DFT results

* Hf2Ti4C3N3 (C2), B substituting for N (site 2 of 3), 1 in 9: DFT-r2SCAN length of lattice vector a 5.405 Å, lattice parameter b 9.338 Å, unit-cell parameter c 5.405 Å, ⟨dNN⟩ (dopant site, 6-fold coordination) 2.224 Å, atomic volume change ΔΩ/Ω0 0.965 %